Calculated properties

compound; symmetry; case; functional; remark; result
3C-SiC; -; Ta at an interstitial site, q = +3; PBEsol (partly with r2SCAN force constants) + T-matrix; "not checked against measurements; the defect's scattering is probably a little low; a weak resonance can come from the cell's size; from a small supercell, whose images affect the defect strongly; rough, as a distortion around the defect is nearly unstable"; frequency of resonant phonon scattering 2.6 THz
reaction CH2CHCH2* + O* → CH2CCH2* + OH* on the Ir(211) surface; -; -; RPBE//rev-vdW-DF2; not checked against measurements; ΔE of reaction with adsorbates at infinite separation 0.51 eV
Mo(321) slab with a CH3C adsorbate layer; -; supercell area of 1.11 nm²; optB88-vdW//rev-vdW-DF2; -; "adlayer formation energy per adsorbate at 9.9/nm², with gaseous CH4 and H2 as reference states 1.37 eV; adlayer formation energy per adsorbate at 10.8/nm², with gaseous CH4 and H2 as reference states 1.54 eV"
ZnO; P63mc; Na on Zn's site at the prismatic stacking fault on (11-20), with a shift of 1/2[1-101], charge -1; r2SCAN meta-GGA; not checked against measurements; ΔE_seg (site adjacent to the fault plane, nearest position, negative = segregation favored) -0.156 eV
shorted FeCAP made of (001)-oriented Pca21 HfO2 and W(110) electrodes; -; 8-cation-plane slab, tungsten in the bcc structure strained in plane to fit the ferroelectric, abrupt interfaces, no domain walls, polarization taken relative to the cubic CaF2-type phase; r2SCAN+rVV10; "this method missed its lab check; includes any change in the interface's bonding"; "electron barrier with polarization pointing away from the electrode minus that with it pointing toward the electrode -0.29 eV; thick-film-scaled ΔΦB for electrons (P away from electrode − P toward electrode) -0.26 eV; effective screening length λ_eff -0.021 Å"
pristine (001) facet of monoclinic-phase WO3; -; ordered monolayer of the carboxylic acid C12H24O2 (R-COOH → RCOO* + H*, R = undecyl, H* on a surface anion), surface density 3.69 molecules per nm², 2 in each cell; r2SCAN+rVV10 on rev-vdW-DF2 geometries; "this kind of calculation missed its lab check; such changes were mostly too negative; protons moved, so the layer isn't quite the equation's product"; change in work function after coating, taken as the vacuum-level step with band bending neglected -2.01 eV
Hf0.5Zr0.5O2 with the monoclinic P21/c structure and dual cation substitution by Y (12.5%) and W (6.25%); -; 0 GPa, Hf13Zr13Y4W2O64 quasirandom supercell, single configuration; r2SCAN+rVV10; -; "Y effective coordination number 6.8; average bond distance of Y to its bonded neighbors 2.255 Å; Hf effective coordination number 6.7; average bond distance of Hf to its bonded neighbors 2.129 Å; Zr effective coordination number 6.6; average bond distance of Zr to its bonded neighbors 2.139 Å"
a free-standing (111) film of 5 cation layers cut from monoclinic (P21/c) Hf0.5Zr0.5O2; -; Hf and Zr in alternate planes, with 2 × (O replaced by NH) on each face per 49 Å² cell; r2SCAN+rVV10; "not checked against measurements; sensitive to the arrangement of H; the k-mesh can miss a band edge"; depth of the bulk conduction band minimum below the mean vacuum level of the two faces 2.04 eV
ion-pair production in the gas phase (e + AsH2(NH2) → AsH2⁺ + NH2⁻ + e); -; -; B2GP-PLYP-D3(BJ)//ωB97X-D3(BJ); not checked against measurements; reaction threshold energy from thermochemistry at 0 K 11.36 eV
bulk ZnF2 crystal; P42/mnm; etch reaction ZnF2(s) + 2 HI(g) → ZnI2(g) + 2 HF(g); ωB97M-V//r2SCAN+rVV10; only r2SCAN+rVV10 has a lab check's verdict; overall reaction energy, normalised to the number of atoms removed 0.85 eV
the gas-phase ligand exchange Rh(CH2CHCH2)(CO)2 + Al(CH3)3 → Rh(CH3)(CO)2 + Al(CH2CHCH2)(CH3)2; -; -; transition-state theory with Eckart tunneling on PW6B95-D3(BJ)//ωB97X-D3(BJ); "not checked against measurements; in ωB97M-V at 300 °C it's limited by the products' separation, so only an upper bound"; "log10 rate constant (cm3 molecule-1 s-1, 100 °C, high-P limit) -29.1; log10 rate constant (cm3 molecule-1 s-1, 200 °C, high-P limit) -24.6; log10 rate constant (cm3 molecule-1 s-1, 300 °C, high-P limit) -21.6; log10 rate constant (cm3 molecule-1 s-1, 400 °C, high-P limit) -19.5"
Si–O bond cleavage in Si(OSiH3)F2-OSiH3 (SiO2 cluster model) by HO2⁻ in aqueous solution with the anion's O–O bond left intact; -; plus 3 explicit H2O, etchant conc. 1 M, proceeding associatively; PBE0-D3(BJ)/SMD//B3LYP-D4; "this method missed its lab check; the change with temperature is unreliable"; decadic logarithm of the Eyring–Polanyi rate per bond in s⁻¹ at 80 °C with etchant at 1 mol dm⁻³ 2.5
TiN (100), bare; -; "reaction Ru(tmm)(CO)3 → Ru(tmm)(CO)2* + CO* (Ru(tmm)(CO)3 = tricarbonyl(trimethylenemethane)ruthenium) at a full inhibitor layer of hexanethiol (bound by HexSH → C6H13S* + ½ H2; 5.6 per nm²), surface cell area 1.78 nm², p = 10 Pa"; transition-state theory on optB88-vdW//r2SCAN+rVV10; "not checked against measurements; from a constrained structure, not a true saddle; its electronic state is in doubt; other bonds change too; with estimated vibrations"; log10 of the rate constant from the adsorbed state in s⁻¹ at 250 °C -58.4
polar orthorhombic (Pca21) Hf0.5Zr0.5O2 with La on 6.25% of the cation sites, Ce on 3.12% of the cation sites and compensating vacancies on 1.56% of the O sites; -; stress-free, one quasi-random Zr15Hf14La2CeO63 cell; r2SCAN+rVV10; -; "mean BEC of La 4.30 e; mean BEC of Hf 5.25 e; mean BEC of Zr 5.33 e; mean BEC of Ce 5.45 e; mean BEC of O -2.66 e"
AlFI3 adsorbed on the Al/Rh termination of RhAl(110); -; -; rev-vdW-DF2; "an adsorbate has partly split; some starts fell apart, so it may be short-lived"; "minimum bond length from adsorbed-species aluminum to surface rhodium 2.51 Å; shortest adsorbate-surface Al-Al bond length 2.80 Å; minimum bond length from adsorbed-species fluorine to surface aluminum 1.98 Å; minimum bond length from adsorbed-species iodine to surface rhodium 2.75 Å; minimum bond length from adsorbed-species iodine to surface aluminum 2.93 Å; intramolecular Al–F bond length of the adsorbed species 1.80 Å"
atomistic model 3 of SiO2 on the basal planes of 4H-SiC; -; "C atom (bonded to 4 Si at 1.88 to 2.02 Å; 2.0 Å from the defect's centre; 1.2 Å into the 4H-SiC from the interface at the Si face (0001) of 4H-SiC) at a Si dangling bond (backed by three C) (charge -1; 0.4 Å into the 4H-SiC from the interface at the Si face (0001) of 4H-SiC) in a stack"; PBEsol ΔSCF on HSE06 geometries; "atoms' shifts narrowly missed their lab check; one small model of the interface"; "C 1s chemical shift relative to the same atom in the absence of the defect -0.89 eV; C 1s chemical shift due to initial-state effects, relative to the same atom in the defect-free system -0.77 eV; C 1s chemical shift due to final-state effects, relative to the same atom in the defect-free system -0.12 eV"
amorphous HfO2 surface bearing 6.7 OH groups per nm²; -; "reaction [C2H3O2]* + HfCp2Cl2 → Cl* + [C2H3O2]Hf(C5H5)2Cl* (HfCp2Cl2 = dichlorobis(cyclopentadienyl)hafnium) at a full inhibitor layer of acetic acid (bound by AcOH + OH* → C2H3O2* + H2O; 6.7 per nm²), less one molecule per cell,, surface cell area 1.19 nm², p = 10 Pa"; transition-state theory on HSE06-D3(BJ)//r2SCAN+rVV10; "not checked against measurements; an unconfirmed saddle; one patch of a glass that a learned potential made; the product can fall back, so it assumes a further step that takes 1 s; with estimated vibrations"; "log₁₀ of the net reaction rate per surface site (s⁻¹) at 150 °C, side reactions ignored -16.7; log₁₀ of the net reaction rate per surface site (s⁻¹) at 250 °C, side reactions ignored -16.1; log₁₀ of the net reaction rate per surface site (s⁻¹) at 350 °C, side reactions ignored -15.7"
thermal ALD of NbSi2 on Si-terminated NbSi2(10-12) from NbCl5, then SiH3Cl; -; doses: 10 Pa for 2 s then 100 Pa for 10 s, with 5 s purges; a mean-field microkinetic model on RPBE//rev-vdW-DF2 (worse than guessing on published processes); "this model missed its lab check; some by-products' volatility is assumed; saturation is unsure, as dense layers rebuild the surface; no growth of NbSi2; that may be false, as this functional puts deposition too far uphill; not yet steady"; "net growth per cycle (GPC) of Nb at 100 °C 0.00 atoms/nm²; net growth per cycle (GPC) of Si at 100 °C 0.00 atoms/nm²"
scandium–zinc neutral-atom pair in isolation; -; unrestricted formalism, lowest electronic state obtained; scalar-relativistic r2SCAN; -; "Nα − Nβ at R = 1.1 Å 3; Nα − Nβ at R = 1.2 Å 3; Nα − Nβ at R = 1.3 Å 3; Nα − Nβ at R = 1.4 Å 3; Nα − Nβ at R = 1.5 Å 3; Nα − Nβ at R = 1.6 Å 3"
amorphous HfO2 film with TaN(001) top and bottom electrodes and 4.8 × 10¹⁴ cm⁻² of extra oxygen; -; "interstitial O (2.2 Å into the amorphous HfO2 from the electrode's outer plane; nearest its centre are O at 0.0 Å, Ta at 2.0 Å and Hf at 2.0 Å) in a stack"; PBEsol on r2SCAN geometries; "atoms' shifts narrowly missed their lab check; one small model of the interface; the stack has a lower, rebuilt form"; "initial-state Ta 4f binding energy shift due to the defect, for a single atom 2.0 Å from the defect centre 0.06 eV; initial-state Hf 4f binding energy shift due to the defect, for a single atom 2.0 Å from the defect centre -0.50 eV; initial-state Hf 4f binding energy shift due to the defect, for a single atom 2.2 Å from the defect centre 0.32 eV; initial-state O 1s binding energy shift due to the defect, for a single atom 2.3 Å from the defect centre 0.23 eV; initial-state O 1s binding energy shift due to the defect, for a single atom 2.4 Å from the defect centre -0.26 eV; defect-induced ΔEB(O 1s) (initial state, averaged over 2 atoms 2.5 Å from the defect center) -0.26 eV"
a-InGaZnO (In:Ga:Zn = 1:2:1); -; "O atom (bonded to 1 In and 2 Ga; 2.71 Å from the defect) at an O vacancy holding one H (charge +1; as H on metal; the missing O was bonded to 1 In, 2 Ga and 1 Zn; nearest metals Zn at 1.9 Å, In at 2.0 Å, Ga at 2.4 Å, Ga at 2.9 Å and Ga at 3.2 Å)"; r2SCAN meta-GGA; "such values missed their lab check; a learned potential made the glass; includes a lasting rearrangement of the glass"; "¹⁷O NMR quadrupolar coupling parameter C_Q 5.61 MHz; EFG asymmetry parameter η 0.36"
bare tungsten(110); -; "reaction HfCp(NMe2)3 → C11H22HfN3* + H* (by C-H scission; HfCp(NMe2)3 = (cyclopentadienyl)tris(dimethylamido)hafnium) at a full inhibitor layer of pyrrole (bound by pyrrole → C4H4N* + ½ H2; 4.7 per nm²), less one molecule per cell,, surface cell area 1.48 nm²"; r2SCAN+rVV10; -; "reacting C–H bond distance at the saddle point 1.83 Å; reacting H–W bond distance at the saddle point 2.12 Å; reacting C–W bond distance at the saddle point 3.01 Å"
unimolecular decomposition of SnCl3Br(g) to SnCl2Br(g) and Cl(g); -; -; ωB97M-V//ωB97X-D3(BJ); not checked against measurements; bond dissociation energy at 0 K 3.53 eV
model SiOCH: methylated a-SiO2, 2.8 Si-CH3 nm⁻², 1.4 OH nm⁻²; -; MoOF4 adsorbed, surface cell area 1.45 nm², p = 10 Pa; transition-state theory on HSE06-D3(BJ)//r2SCAN+rVV10; "not checked against measurements; one patch of a glass that a learned potential made; the slab may have a lower form"; log10(equilibrium coverage) of the molecularly adsorbed species at 250 °C, as a fraction of sites and with reactions neglected -5.5
amorphous In-Zn oxide (In:Zn = 1:3); -; "Zn atom (bonded to 3 O; to 4 O without the defect; 2.44 Å from the defect) at an O vacancy (charge 0; the missing O was bonded to 1 In and 3 Zn; nearest metals Zn at 1.7 Å, Zn at 1.8 Å, In at 2.0 Å, Zn at 2.4 Å and In at 3.3 Å)"; LAK on r2SCAN geometries; "such values missed their lab check; a learned potential made the glass"; ⁶⁷Zn quadrupolar coupling constant C_Q 47.4 MHz
wurtzite-structure Al0.67Sc0.33N with 16.7% of its cation sites occupied by B; -; (0001) layer biaxially strained by +2%, one Al24Sc16B8N48 quasirandom cell, no configurational averaging; r2SCAN meta-GGA; the same calculation in r2SCAN+rVV10 missed its lab check; thickness-mode electromechanical coupling coefficient kt² 22.3 %
amorphous Ga-Zn-O with Ga:Zn = 1:2; -; "O atom (bonded to 1 Ga and 2 Zn; 3.15 Å from the defect) at an O vacancy (charge 0; the missing O was bonded to 1 Ga and 2 Zn; nearest metals Zn at 1.4 Å, Ga at 1.5 Å, Zn at 2.2 Å, Ga at 3.2 Å and Ga at 3.5 Å)"; r2SCAN meta-GGA; "such values missed their lab check; a learned potential made the glass"; "¹⁷O NMR quadrupolar coupling parameter C_Q 5.22 MHz; EFG asymmetry parameter η 0.11"
Ca monovacancy on the mixed Ca–Si termination of R-3m CaSi2(11-20); -; top atoms rearranged into the most stable geometry found in the bulk-terminated surface cell; DFT (PBEsol); "not checked against measurements; its lowest form is 2 × Si vacancy plus Si on Ca's site plus Si adatom; may not be converged with the cell's size; may depend on the cell's size; this form of the face wouldn't be stable in equilibrium"; effective formation energy, measured from the perfectly stoichiometric bulk crystal at 300 °C 0.22 eV
a-InGaZnO (In:Ga:Zn = 10:1:1); -; "O atom (bonded to 3 In; 2.95 Å from the defect) at an O vacancy (charge 0; the missing O was bonded to 3 In; nearest metals In at 1.4 Å, In at 2.1 Å, In at 2.2 Å, In at 3.2 Å and In at 3.6 Å)"; LAK on r2SCAN geometries; "such values missed their lab check; a learned potential made the glass"; ¹⁷O NMR quadrupolar coupling parameter C_Q 5.18 MHz
the gas-phase insertion WF6 + SiCl2 → W(SiCl2F)F5; -; -; PBE0-D3(BJ)//ωB97X-D3(BJ); the same calculation in ωB97M-V missed its lab check on activation energies; H(TS) − H(separated reactants) at 298 K on the singlet (S = 0) surface 39.5 kJ/mol
amorphous InGaZnO4 with 6.9 OH per nm²; -; "reaction O-H* + Hf(NMe2)4 → O-Hf(NMe2)3* + HNMe2 (Hf(NMe2)4 = tetrakis(dimethylamido)hafnium) at a full inhibitor layer of butanethiol (bound by BuSH + OH* → C4H9S* + H2O; 5.2 per nm²), 1.16 nm² cell, gas at 10 Pa"; transition-state theory on r2SCAN+rVV10; "not checked against measurements; from a constrained structure, not a true saddle; one patch of a glass that a learned potential made; the slab has a lower form; with estimated vibrations"; "log10 A (s⁻¹), reaction from the adsorbed state, 250 °C 9.6; log10 of the rate constant from the adsorbed state in s⁻¹ at 250 °C -38.2"
perovskite (CaTiO3)_8 cell with 1 O missing and Mg occupying 1 of the Ti positions; -; lowest-energy configuration found, zero stress, space group P1, pseudocubic axes with a ≤ b ≤ c; DFT (PBEsol); the same calculation in PBEsol on the r2SCAN+rVV10 structure missed its lab check; "optical dielectric constant along the a axis 5.60; optical dielectric constant along the b axis 5.62; high-frequency dielectric constant along c 5.58"